## Cu2Ga3Al [P-4m2]
r2SCAN results
optical reflectivity R at 450 nm: 71 %
optical reflectivity R at 550 nm: 62 %
optical reflectivity R at 633 nm: 47 %
optical reflectivity R at 650 nm: 50 %